DFT results

amorphous InGaZnO4 with a low mass density of 5.24 g cm⁻³, O atom (neighbours Ga at 1.92 Å (which has 3 O), Zn at 1.93 Å (3 O), Zn at 1.94 Å (4 O), Zn at 2.08 Å (4 O); 2.83 Å from the defect) at an O vacancy (charge 0; the missing O was bonded to 2 Ga and 1 Zn; nearest metals Ga at 1.5 Å, Ga at 1.6 Å, Zn at 1.9 Å, Zn at 3.1 Å and Ga at 3.7 Å) | LAK with a full core hole on r2SCAN geometries (remark: such values missed their lab check; a learned potential made the glass) | shift of the onset of the O K-edge absorption (relative to the same atom without the defect): -0.40 eV | shift of the centroid of the O K-edge absorption (relative to the same atom without the defect): -0.11 eV
non-crystalline In-Zn oxide of metal composition In:Zn = 1:3, O atom (neighbours Zn at 2.00 Å (which has 4 O), Zn at 2.00 Å (4 O), Zn at 2.09 Å (4 O), In at 2.16 Å (5 O); 3.21 Å from the defect) at an O vacancy (charge 0; the missing O was bonded to 2 In and 2 Zn; nearest metals In at 1.5 Å, In at 2.0 Å, Zn at 2.5 Å, Zn at 2.9 Å and Zn at 3.0 Å) | LAK with a full core hole on r2SCAN geometries (remark: such values missed their lab check; a learned potential made the glass; includes a lasting rearrangement of the glass) | shift of the onset of the O K-edge absorption (relative to the same atom without the defect): 0.30 eV | shift of the centroid of the O K-edge absorption (relative to the same atom without the defect): 0.02 eV
In-Ga-Zn oxide (amorphous, 3:1:1 metal atomic ratio), O atom (of those within 4 Å) whose 1s level changes most at an O vacancy (charge 0) | r2SCAN with half a core hole (remark: such values missed their lab check; a learned potential made the glass; some sites may ionize in a larger cell; some sites aren't minima in HSE06; some sites include a lasting rearrangement of the glass) | shift of the onset of the O K-edge absorption (relative to the same atom without the defect, mean over 31 sites): -0.45 eV | shift of the onset of the O K-edge absorption (relative to the same atom without the defect, lowest of 31 sites): -1.19 eV | shift of the onset of the O K-edge absorption (relative to the same atom without the defect, highest of 31 sites): 0.12 eV | scatter (1σ) of the shift of the onset of the O K-edge absorption (over 31 sites): 0.31 eV | shift of the onset of the O K-edge absorption (relative to the same atom without the defect, mean over the 3 sites where it's bonded to 2 In and 1 Ga): -0.61 eV | shift of the onset of the O K-edge absorption (relative to the same atom without the defect, mean over the 3 sites where it's bonded to 2 In, 1 Ga and 1 Zn): -0.49 eV
amorphous Ga-Zn oxide (Ga:Zn = 1:5), O atom (of a hydroxyl; neighbours Zn at 1.94 Å (which has 4 O), Zn at 2.05 Å (4 O), Zn at 2.07 Å (4 O); H at 1.003 Å; 1.0 Å from the defect) at interstitial H (charge +1; as a hydroxyl; nearest metals Zn at 2.4 Å, Zn at 2.4 Å, Zn at 2.6 Å, Zn at 2.8 Å and Zn at 2.8 Å) | LAK with a full core hole on r2SCAN geometries (remark: such values missed their lab check; a learned potential made the glass; includes a lasting rearrangement of the glass) | shift of the onset of the O K-edge absorption (relative to the same atom without the defect): 1.92 eV | shift of the centroid of the O K-edge absorption (relative to the same atom without the defect): 0.96 eV
In-Ga-Zn oxide (amorphous, 2:3:1 metal atomic ratio), O atom (neighbours Ga at 1.84 Å (which has 4 O), Ga at 1.87 Å (4 O), In at 2.17 Å (5 O); 2.86 Å from the defect) at an O vacancy (charge +2; the missing O was bonded to 2 Ga and 1 Zn; nearest metals Zn at 2.2 Å, In at 2.5 Å, Ga at 2.7 Å, Ga at 3.0 Å and Zn at 3.2 Å) | LAK with a full core hole on r2SCAN geometries (remark: such values missed their lab check; a learned potential made the glass) | shift of the onset of the O K-edge absorption (relative to the same atom without the defect): 0.09 eV | shift of the centroid of the O K-edge absorption (relative to the same atom without the defect): -0.11 eV
In-Ga-Zn oxide (amorphous, 2:1:3 metal atomic ratio), O atom (neighbours Ga at 2.01 Å (which has 4 O), Ga at 2.01 Å (4 O), Zn at 2.06 Å (4 O), Zn at 2.14 Å (4 O); 2.21 Å from the defect) at an O vacancy (charge +2; the missing O was bonded to 1 In, 1 Ga and 2 Zn; nearest metals Zn at 2.1 Å, Zn at 2.2 Å, In at 2.4 Å, Ga at 2.5 Å and In at 3.0 Å) | r2SCAN with a full core hole (remark: such values missed their lab check; a learned potential made the glass) | shift of the onset of the O K-edge absorption (relative to the same atom without the defect): -0.02 eV | shift of the centroid of the O K-edge absorption (relative to the same atom without the defect): -0.59 eV
non-crystalline In-Zn oxide of metal composition In:Zn = 2:1, O atom (of a hydroxyl; neighbours Zn at 1.99 Å (which has 4 O), In at 2.30 Å (6 O), In at 2.46 Å (6 O); H at 0.983 Å; 0.98 Å from the defect) at interstitial H (charge +1; as a hydroxyl; nearest metals Zn at 2.4 Å, Zn at 2.6 Å, In at 2.7 Å, In at 2.9 Å and In at 2.9 Å) | LAK with a full core hole on r2SCAN geometries (remark: such values missed their lab check; a learned potential made the glass) | shift of the onset of the O K-edge absorption (relative to the same atom without the defect): 2.34 eV | shift of the centroid of the O K-edge absorption (relative to the same atom without the defect): 0.89 eV
non-crystalline In-Ga oxide of metal composition In:Ga = 1:1, O atom (neighbours Ga at 2.01 Å (which has 4 O), In at 2.17 Å (5 O), In at 2.19 Å (6 O), In at 2.22 Å (5 O); 1.63 Å from the defect) at an O vacancy (charge +2; the missing O was bonded to 4 In; nearest metals In at 2.1 Å, In at 2.2 Å, In at 2.2 Å, In at 2.2 Å and Ga at 3.4 Å) | r2SCAN with half a core hole (remark: such values missed their lab check; a learned potential made the glass) | shift of the onset of the O K-edge absorption (relative to the same atom without the defect): 0.17 eV | shift of the centroid of the O K-edge absorption (relative to the same atom without the defect): -0.27 eV
In-Ga-Zn oxide (amorphous, 3:2:1 metal atomic ratio), O atom (neighbours Ga at 1.93 Å (which has 4 O), In at 2.18 Å (6 O), In at 2.26 Å (4 O), In at 2.27 Å (6 O); 2.56 Å from the defect) at an O vacancy (charge 0; the missing O was bonded to 2 In and 1 Ga; nearest metals In at 1.5 Å, In at 1.8 Å, Ga at 2.2 Å, In at 3.6 Å and Ga at 3.7 Å) | r2SCAN with half a core hole (remark: such values missed their lab check; a learned potential made the glass; the structure isn't a minimum in HSE06) | shift of the onset of the O K-edge absorption (relative to the same atom without the defect): -0.81 eV | shift of the centroid of the O K-edge absorption (relative to the same atom without the defect): -0.25 eV
In-Ga-Zn oxide (amorphous, 1:4:1 metal atomic ratio), O atom (neighbours Ga at 1.81 Å (which has 4 O), Zn at 1.92 Å (4 O), Zn at 1.97 Å (4 O); 2.63 Å from the defect) at an O vacancy (charge +2; the missing O was bonded to 2 Ga and 2 Zn; nearest metals Ga at 2.0 Å, Zn at 2.4 Å, Ga at 2.8 Å, Zn at 2.9 Å and Zn at 3.3 Å) | r2SCAN with half a core hole (remark: such values missed their lab check; a learned potential made the glass) | shift of the onset of the O K-edge absorption (relative to the same atom without the defect): -0.12 eV | shift of the centroid of the O K-edge absorption (relative to the same atom without the defect): -0.18 eV
non-crystalline In-Ga oxide of metal composition In:Ga = 1:5, O atom (neighbours Ga at 1.83 Å (which has 4 O), Ga at 2.01 Å (5 O), In at 2.24 Å (5 O); 3.27 Å from the defect) at an O vacancy (charge 0; the missing O was bonded to 2 In and 2 Ga; nearest metals In at 2.0 Å, In at 2.0 Å, Ga at 2.1 Å, Ga at 2.5 Å and Ga at 3.1 Å) | r2SCAN with half a core hole (remark: such values missed their lab check; a learned potential made the glass) | shift of the onset of the O K-edge absorption (relative to the same atom without the defect): -0.49 eV | shift of the centroid of the O K-edge absorption (relative to the same atom without the defect): 0.06 eV
In-Ga-Zn oxide (amorphous, 1:2:1 metal atomic ratio), O atom (neighbours Ga at 1.75 Å (which has 3 O), Zn at 1.98 Å (4 O), In at 2.25 Å (6 O); 3.41 Å from the defect) at an O vacancy (charge +2; the missing O was bonded to 2 In and 1 Ga; nearest metals Ga at 2.4 Å, In at 2.4 Å, In at 2.4 Å, Zn at 3.0 Å and In at 3.6 Å) | r2SCAN with half a core hole (remark: such values missed their lab check; a learned potential made the glass) | shift of the onset of the O K-edge absorption (relative to the same atom without the defect): -1.58 eV | shift of the centroid of the O K-edge absorption (relative to the same atom without the defect): -0.03 eV
amorphous Ga-Zn oxide (Ga:Zn = 1:1), O atom (neighbours Ga at 1.93 Å (which has 5 O), Ga at 1.95 Å (4 O), Zn at 2.01 Å (4 O), Zn at 2.22 Å (4 O); 2.64 Å from the defect) at an O vacancy (charge 0; the missing O was bonded to 1 Ga and 3 Zn; nearest metals Zn at 1.4 Å, Zn at 1.8 Å, Zn at 2.1 Å, Ga at 2.2 Å and Ga at 3.5 Å) | r2SCAN with a full core hole (remark: such values missed their lab check; a learned potential made the glass) | shift of the onset of the O K-edge absorption (relative to the same atom without the defect): -0.19 eV | shift of the centroid of the O K-edge absorption (relative to the same atom without the defect): -0.04 eV
non-crystalline Ga-Zn oxide of metal composition Ga:Zn = 2:1, O atom (of a hydroxyl; neighbours Ga at 1.95 Å (which has 5 O), Zn at 2.10 Å (4 O), Zn at 2.10 Å (5 O); H at 1.000 Å; 1.0 Å from the defect) at interstitial H (charge +1; as a hydroxyl; nearest metals Ga at 2.4 Å, Zn at 2.5 Å, Zn at 2.5 Å, Ga at 2.7 Å and Ga at 2.8 Å) | r2SCAN with a full core hole (remark: such values missed their lab check; a learned potential made the glass) | shift of the onset of the O K-edge absorption (relative to the same atom without the defect): 2.11 eV | shift of the centroid of the O K-edge absorption (relative to the same atom without the defect): 0.83 eV
amorphous In-Ga oxide (In:Ga = 3:1), O atom (neighbours Ga at 1.86 Å (which has 4 O), In at 2.07 Å (6 O), In at 2.09 Å (6 O); 2.92 Å from the defect) at an O vacancy (charge +2; the missing O was bonded to 4 In; nearest metals In at 2.5 Å, In at 2.6 Å, In at 2.7 Å, In at 2.8 Å and Ga at 2.9 Å) | r2SCAN with a full core hole (remark: such values missed their lab check; a learned potential made the glass) | shift of the onset of the O K-edge absorption (relative to the same atom without the defect): -0.54 eV | shift of the centroid of the O K-edge absorption (relative to the same atom without the defect): 0.50 eV
non-crystalline In-Ga oxide of metal composition In:Ga = 2:1, O atom (of a hydroxyl; neighbours In at 2.15 Å (which has 5 O), In at 2.20 Å (6 O), In at 2.25 Å (6 O); H at 0.986 Å; 0.99 Å from the defect) at interstitial H (charge +1; as a hydroxyl; nearest metals In at 2.5 Å, In at 2.7 Å, Ga at 2.7 Å, In at 2.7 Å and In at 2.9 Å) | LAK with a full core hole on r2SCAN geometries (remark: such values missed their lab check; a learned potential made the glass) | shift of the onset of the O K-edge absorption (relative to the same atom without the defect): 2.54 eV | shift of the centroid of the O K-edge absorption (relative to the same atom without the defect): 1.16 eV